r²SCAN+rVV10 run on hydroxylated m-ZrO2(-111) slab with 4.5 bridge-bonded OH per nm² of surface, Cl atom (bonded to Ta) of intact adsorbed TaCl5, coverage 0.75 per nm² (remark: a bond of the surface opens) finished: chlorine–tantalum bond length = 2.35 Å, height along the surface normal, measured from the adsorbate-free slab's topmost heavy atom = 4.0 Å